When the reaction Ge-H* + Si2H6 → Ge-SiH2(SiH3)* + H2 on H-covered Si$_{0.5}$Ge$_{0.5}$(100)-(2×1) in which both atoms of every dimer carry one H each (1.22 nm² periodic slab model) is calculated with r2SCAN+rVV10 (remark: one random arrangement of the alloy), the newly formed Si-Ge bond length in the product is 2.39 Å.